Computed values

According to r2SCAN meta-GGA, an In atom (bonded to 6 O; 3.94 Å from the defect) at interstitial H (charge +1; as a hydroxyl; nearest metals Ga at 2.4 Å, Ga at 2.5 Å, Ga at 2.6 Å, Ga at 2.6 Å and In at 2.7 Å) in amorphous multicomponent oxide with In, Ga and Zn cations in a mole ratio of 1:4:1 (remark: not checked against measurements; a learned potential made the glass; without the cell's charged background, about 0.2 eV higher per unit of positive charge; with the core hole its sign may differ) has an initial-state ΔBE(In 1s) vs. the In mean in the defect-free film of 0.07 eV and an In 1s binding energy shift in the initial-state approximation, relative to the same atom without the defect of 0.05 eV.
At the harmonic transition-state theory on rev-vdW-DF2 level, the O-transfer step from adsorbed CH₃C(CH)O to the Mo(110) surface, CH₃C(CH)O* → CH₃CCH* + O* (remark: this method missed its lab check on barriers) shows a log10(kf/s⁻¹) at 200 °C of 12.0, a log10(kf/s⁻¹) at 300 °C of 12.1, a log10(kf/s⁻¹) at 400 °C of 12.3 and a log10 of the reverse rate coefficient in s⁻¹ per surface site at 300 °C, for unit coverages of the reacting species of -8.0.
At the r2SCAN meta-GGA level, Ti_Si at the 30° Shockley partial in Si (elemental silicon) [Fd-3m] (Burgers vector 1/6⟨112⟩, line along ⟨110⟩, glide plane (111), core structure: glide set, with its core atoms paired along the line, one defect per 15.4 Å of line) (remark: this method missed its lab check) shows a binding energy to the dislocation in charge state 0 (positive = attractive) of 1.01 eV.
According to r2SCAN+rVV10, (Ca, Si)-codoped w-AlN with Ca on 8.33% and Si on 8.33% of cation sites ((0001) epitaxial film, biaxial strain of -1%, alloy modelled by one Al₄₀Ca₄Si₄N₄₈ SQS, spatially uniform P reversal passing through hexagonal BN-like layers) (remark: not checked against measurements) has a polarization switching barrier of 547.1 meV per formula unit, an E_reversed − E_initial (dopants fixed in place) of 1.6 meV per formula unit and a half of the polarisation reversal 2P_s along the c-axis of 137.5 μC cm⁻².
At the r2SCAN+rVV10 level, trisilylamine adsorbed on fluorinated monoclinic HfO2(001), with 7.6 bridging F per nm² (coverage 0.95 per nm², intact) (remark: one of several forms of this termination; the surface is metastable, as it has a lower form; at best metastable, as a reacted form is lower in r2SCAN+rVV10) shows a net Bader charge of the adsorbate of 0.11 e and a vacuum energy level shift on adsorption of -0.54 eV.
At the r2SCAN+rVV10 level, Sn-doped orthorhombic Pbcn HfO₂ with 25% of cation sites doped (no applied stress, one SQS realization with cell contents Hf₂₄Sn₈O₆₄) shows a mean net Bader charge of Sn of 2.62 e, a mean net Bader charge of Hf of 2.74 e and a mean net Bader charge of O of -1.35 e.
According to r2SCAN-D4//ωB97X-D3(BJ), the gas-phase dissociative electron attachment e⁻ + MoCl4(NEtMe) → MoCl4 + NEtMe⁻ (remark: not checked against measurements) has a thermodynamic threshold (T = 0 K) of 1.28 eV.
According to r2SCAN-D4//ωB97X-D3(BJ), the gas-phase ion-pair formation e⁻ + MoMe(CO)2 → MoMe(CO)⁻ + CO⁺ + e⁻ (remark: not checked against measurements; a ground state's spin is unsure) has a thermodynamic threshold (T = 0 K) of 14.93 eV.
At the DFT (PBEsol) level, wurtzite Zn0.67Mg0.33O with Ce on 2.08% of the cation sites and compensating vacancies on 2.08% of the cation sites (stress-free, one quasi-random Zn30Mg16CeO48 cell) (remark: not checked against measurements) shows a piezoelectrically stiffened longitudinal sound velocity along the c axis of 6.55 km s⁻¹.
According to r2SCAN meta-GGA, an O atom (bonded to 1 In and 3 Zn; 3.08 Å from the defect) at an O vacancy (charge 0; the missing O was bonded to 1 In, 1 Ga and 1 Zn; nearest metals Ga at 1.4 Å, Zn at 1.8 Å, In at 2.2 Å, Zn at 3.0 Å and In at 3.5 Å) in InGaZnO₄ (amorphous, low density, 5.24 g/cm³) (remark: such values missed their lab check; a learned potential made the glass) has a ¹⁷O quadrupolar coupling constant C_Q of 2.35 MHz and a quadrupole asymmetry parameter η of 0.70.
At the transition-state theory on CCSD(T)//PBE0-D3(BJ) level, the gas-phase reaction InH2(NEtMe) → InH + HNEtMe (remark: not checked against measurements) shows a log10 of the high-pressure-limit rate constant in s⁻¹ at 200 °C of -7.3, a log10 of the high-pressure-limit rate constant in s⁻¹ at 300 °C of -3.7 and a log10 of the high-pressure-limit rate constant in s⁻¹ at 400 °C of -1.1.
According to r2SCAN meta-GGA, S trapped at a vacancy of Ti in TiN [Fm-3m] (S next to 2 N) (remark: not checked against measurements; the small cell strains the interstitial, raising its energy) has a binding energy of interstitial sulfur to the vacancy excluding ZPE (positive for attraction) of 2.11 eV and a vacancy trapping energy of interstitial sulfur with zero-point correction (positive when trapping is favorable) of 2.12 eV.
At the r2SCAN+rVV10 level, a single molybdenum adatom on W(110) whose surface layer is a quarter Si (remark: the added element's arrangement is assumed) shows a shortest interatomic distance to W at the top of the lowest hopping barrier of 2.38 angstrom, a zTS − z_top(clean) for the lowest-barrier hop of 1.84 angstrom, an atoms-in-molecules (AIM) charge at the saddle point of the minimum-barrier hop of 0.03 e and an unsigned Hirshfeld spin moment of the adatom in the transition state for the easiest hop of 0.59 Bohr magnetons.
According to r2SCAN meta-GGA, H interstitial near the interfaces of Hf₀.₅Zr₀.₅O₂ on SiO₂ on Si(001) (1.4 Å into the amorphous Hf0.5Zr0.5O2 from interface 3, the second interface of SiO2 with Hf0.5Zr0.5O2, bonded to 1 O at charge +1, bonded to 1 Hf + 1 Zr at charge -1, Fermi level at the VBM of Si, against H2 molecules) (remark: one site in one model; not converged with the cell's size; not checked against measurements) has a formation energy of the -1 charge state of 0.35 eV.
At the harmonic transition-state theory on rev-vdW-DF2 level, the reaction between surface-bound MoF₆ and one hydrogen adatom that leaves MoF₅ and HF adsorbed on the Si-terminated (10-11) face of hexagonal MoSi₂ (remark: this method missed its lab check on barriers; the surface itself rearranges; only an estimate, as no saddle converged) shows a log10 of the forward rate coefficient in s⁻¹ per surface site at 200 °C, for unit coverages of the reactants of -1.5, a log10 of the forward rate coefficient in s⁻¹ per surface site at 300 °C, for unit coverages of the reactants of 1.1, a log10 of the forward rate coefficient in s⁻¹ per surface site at 400 °C, for unit coverages of the reactants of 3.0 and a log10 of the reverse rate coefficient in s⁻¹ per surface site at 300 °C, for unit coverages of the reacting species of 5.9.
According to r2SCAN-D4//ωB97X-D3(BJ), gaseous Cu(dmap)2 (name: bis(1-dimethylamino-2-propoxo)copper) (remark: not checked against measurements) has a vertical ionization energy of 6.31 eV, an IE_ad of 5.99 eV and an electron affinity (adiabatic, anion rearranged) of 0.70 eV.